| formula | symmetry | system | method | remark | result |
|---|---|---|---|---|---|
| Ga4Bi3Sb | No. 107 | on the lattice of In4Bi3Sb | MS-B86bl | doubtful | density of states within about 0.2 eV of the Fermi energy 0.364 states/eV per atom |
| IrCu5 | No. 123 | - | BLYP | - | density of states within about 0.2 eV of the Fermi energy 0.620 states/eV per atom |
| EuCoRh4P2 | No. 71 | - | DFT (r2SCAN) | - | density of states within about 0.2 eV of the Fermi energy 0.907 states/eV per atom; spin polarisation of the electronic states near the Fermi level 31.70 %; largest on-site spin moment 6.678 μ_B |
| MnRu3Al2 | No. 123 | - | PBEsol+SOC | not the ground state | density of states within about 0.2 eV of the Fermi energy 0.643 states/eV per atom; largest on-site spin moment 2.461 μ_B; max. abs. orbital moment on a single atom 0.026 μ_B |
| Nb3B4 | No. 71 | +1% biaxial strain in the (100) plane | MS0 | - | density of states within about 0.2 eV of the Fermi energy 0.298 states/eV per atom |
| AgCuBi | No. 139 | on the lattice of AgCuSn | MS-PBEl | - | density of states within about 0.2 eV of the Fermi energy 0.385 states/eV per atom |
| ScAuPb5 | P4/mmm | - | r2SCAN+SOC | - | density of states within about 0.2 eV of the Fermi energy 0.669 states/eV per atom |
| Co2AgCuAl6 | No. 156 | - | DFT-LDA | - | density of states within about 0.2 eV of the Fermi energy 0.358 states/eV per atom |